Computed values

SevenNet-0 (machine-learned potential) gives LiCd2GaTe4 (I-42m, #121) an elastic constant C44 of 14.32 GPa, a Poisson's ratio (Hill average) of 0.336, a longitudinal speed of sound in a polycrystal of 2.874 km/s, a transverse speed of sound in a polycrystal of 1.428 km/s and an elastic Debye temperature of 147.9 K. GGA-PBEsol gives Sc2Zn3Al (Cm, #8) a phonon-limited resistivity at 300 K of 36 μΩ cm. GGA-PBEsol predicts that In3Al3N2As4 (P3m1, #156) has an elastic constant C33 of 158.0 GPa, an elastic constant C44 of 29.00 GPa, a Poisson's ratio (Hill average) of 0.306, a Vickers hardness (empirical estimate) of 5.310 GPa, a longitudinal speed of sound in a polycrystal of 5.016 km/s and a transverse speed of sound in a polycrystal of 2.654 km/s. PET-OMat-S (machine-learned potential) gives ZrTi2CdIn2 (I4/mmm, #139) a volume of 20 Å³/atom. r2SCAN+D3(BJ) gives Hf2SnSSe5 (P3m1, #156) (+1.6% uniaxial strain parallel to [11-20]) an energy relative to the unstrained cell of 2.313 meV/atom and a uniaxial stress, positive in tension of 1.812 GPa. BEEF-vdW predicts that Hg4SSeTe2 (I-42m) (+2.4% uniaxial strain along [110]) has an energy relative to the unstrained cell of 1.867 meV/atom and a uniaxial stress, positive in tension of 0.742 GPa. GFN1-xTB (tight binding) predicts that InGa2BAs4 (R3m, #160) has a volume of 22 Å³/atom. optPBE-vdW gives chalcopyrite ZnSnAs2 (remark: without LO-TO splitting) a top optical phonon of 221 cm-1. BEEF-vdW gives Zn2Hf2BiSb (Imma, #74) (remark: doubtful: it includes the strain energy of another functional's geometry) an energy of mixing from ZnHfBi and ZnHfSb in the P4/nmm structure of 7.744 meV/atom. PET-OMAD-S (machine-learned potential) predicts that Cs2Li2MgZnS4 (C222, #21) has a transverse speed of sound in a polycrystal of 2.376 km/s and an elastic Debye temperature of 273.9 K. GGA-PBEsol gives Mg2Zn2SSe3 (P3m1, #156) (-1% uniaxial strain parallel to [11-20]) an energy relative to the unstrained cell of 0.427 meV/atom and a uniaxial stress, positive in tension of -0.590 GPa. HISS predicts that LiCd2InS4 (I-42m, #121) has a lowest optical phonon at the zone centre (negative if imaginary) of 70.73 cm⁻¹.